{"formula": "Hf(NMe2)4 adsorbed on hydroxylated β-Ga2O3(010), with 5.8 terminal OH and 5.8 bridging OH per nm²", "case": "coverage 0.73 per nm², reacted: HfC8H26N4 (with H2 from the surface, on O)", "xc": "r²SCAN+rVV10", "remark": "not checked against measurements; other products may be lower", "reactive adsorption energy from the gas (negative if exothermic) [eV]": -3.25}
{"formula": "NF3 adsorbed on α-cristobalite SiO2(101) with 4.9 Si-CH3 per nm²", "case": "coverage 0.61 per nm², reacted: split into CH3NF2 (with CH3 from the surface, unbound) and F (on Si), 1 F-N bond opened", "xc": "ωB97M-V//r²SCAN+rVV10", "remark": "not checked against measurements; other products may be lower", "reactive adsorption energy from the gas (negative if exothermic) [eV]": -3.55}
{"formula": "SiF4 adsorbed on bare NiSi(010), in the setting Pnma, whose b is the shortest axis", "case": "coverage 0.89 per nm², reacted: split into SiF3 (on Si) and F (on Si), 1 Si-F bond opened", "xc": "vdW-DF2", "remark": "not checked against measurements; the thin slab distorts; the surface is metastable, as it has a lower form; other products may be lower", "reactive adsorption energy from the gas (negative if exothermic) [eV]": -0.86}
{"formula": "RuCpEt(CO)2 adsorbed on amorphous Si3N4 with 4.3 NH2 and 4.3 NH per nm²", "case": "coverage 0.86 per nm², reacted: 1 of its C on 1 N, 1 of its O on 1 Si, inserted into a surface bond, and in the surface 1 Si-N bond opened", "xc": "rev-vdW-DF2//r²SCAN+rVV10", "remark": "not checked against measurements; one small patch, and a learned potential made the glass; the surface is metastable, as it has a lower form; other products may be lower", "reactive adsorption energy from the gas (negative if exothermic) [eV]": -0.83}
{"formula": "atomic S adsorbed on Si(111), with one H on each top Si atom", "case": "coverage 0.87 per nm², reacted: SH (with H from the surface, on Si)", "xc": "RPBE-D3//r²SCAN+rVV10", "remark": "not checked against measurements; other products may be lower", "reactive adsorption energy from the gas (negative if exothermic) [eV]": -3.69}
{"formula": "PhSH adsorbed on Ru(0001), with a quarter layer of O in hcp hollows (2×2)", "case": "coverage 0.99 per nm², reacted: split into C6H5S (on O and Ru) and H (on Ru), 1 S-H bond opened", "xc": "r²SCAN+rVV10", "remark": "not checked against measurements; other products may be lower", "reactive adsorption energy from the gas (negative if exothermic) [eV]": -2.68}
{"formula": "H2O adsorbed on bare monoclinic ZrO2(-111)", "case": "coverage 0.75 per nm², reacted: split into OH (on Zr) and H (on O), 1 O-H bond opened", "xc": "rev-vdW-DF2//r²SCAN+rVV10", "remark": "other products may be lower", "reactive adsorption energy from the gas (negative if exothermic) [eV]": -1.33}
{"formula": "HCOOH adsorbed on bare RuAl(110)", "case": "coverage 1.00 per nm², reacted: split into CHO2 (on Al and Ru) and H (on Ru), 1 C-H bond opened", "xc": "r²SCAN+rVV10", "remark": "this method missed its lab check; other products may be lower", "reactive adsorption energy from the gas (negative if exothermic) [eV]": -2.01}
{"formula": "Mg(EtCp)2 adsorbed on bare Cu(111)", "case": "coverage 0.67 per nm², reacted: split into MgC7H9 (on Cu) and C7H9 (on Cu), 5 Mg-C bonds opened", "xc": "rev-vdW-DF2", "remark": "the same calculation in r2SCAN+rVV10 missed its lab check; other products may be lower", "reactive adsorption energy from the gas (negative if exothermic) [eV]": -1.74}
{"formula": "SiMe3Cl adsorbed on Ge(100)-(2×1), with one OH and one H on each dimer, and every OH on the same side of the row", "case": "coverage 0.78 per nm², reacted: split into SiC3H9 (on O) and Cl (unbound), 1 Si-Cl bond opened", "xc": "rev-vdW-DF2//r²SCAN+rVV10", "remark": "not checked against measurements; other products may be lower", "reactive adsorption energy from the gas (negative if exothermic) [eV]": -0.86}
{"formula": "NF3/m-HfO2(-111) (clean surface)", "case": "coverage 0.76 per nm², reacted: split into NO (with O from the surface, unbound) and 3 × F (on Hf), 3 F-N bonds opened", "xc": "rev-vdW-DF2//r²SCAN+rVV10", "remark": "not checked against measurements; other products may be lower", "reactive adsorption energy from the gas (negative if exothermic) [eV]": -5.87}
{"formula": "atomic O adsorbed on hydroxylated wurtzite ZnO(10-10), with 3.0 terminal OH, 3.0 bridging OH and 3.0 H2O per nm²", "case": "coverage 0.75 per nm², reacted: O2H (with OH from the surface, on Zn)", "xc": "r²SCAN+rVV10", "remark": "not checked against measurements; other products may be lower", "reactive adsorption energy from the gas (negative if exothermic) [eV]": -1.87}
{"formula": "AlMe3 adsorbed on TiN(111), with a full layer of O in the places of the next N", "case": "coverage 1.08 per nm², reacted: split into AlC2H6 (on O) and CH3 (on Ti), 1 Al-C bond opened", "xc": "r²SCAN+rVV10", "remark": "not checked against measurements; an idealized termination; counts from the monomer, though the vapour can be largely dimers; other products may be lower", "reactive adsorption energy from the gas (negative if exothermic) [eV]": -1.63}
{"formula": "adsorbed HCl on a hydroxylated α-Al2O3(0001) slab with 5.1 terminal OH and 5.1 bridging OH per square nanometre", "case": "coverage 0.73 per nm², reacted: split into Cl (unbound) and H (on O), 1 Cl-H bond opened", "xc": "r²SCAN+rVV10", "remark": "not checked against measurements; other products may be lower", "reactive adsorption energy from the gas (negative if exothermic) [eV]": -1.20}
{"formula": "HF adsorbed on bare rutile-phase SnO2(110)", "case": "coverage 0.78 per nm², reacted: split into F (on Sn) and H (on O), 1 F-H bond opened", "xc": "r²SCAN+rVV10", "remark": "not checked against measurements; depends on the slab's thickness", "reactive adsorption energy from the gas (negative if exothermic) [eV]": -2.29}
{"formula": "ZrCl4 on the bare Ta-terminated θ-TaN(0001) surface", "case": "coverage 1.12 per nm², reacted: split into ZrCl2 (on Ta) and 2 × Cl (on Ta), 2 Zr-Cl bonds opened", "xc": "vdW-DF2", "remark": "the same calculation in r2SCAN+rVV10 missed its lab check; the surface is metastable, as it has a lower form; other products may be lower", "reactive adsorption energy from the gas (negative if exothermic) [eV]": -2.74}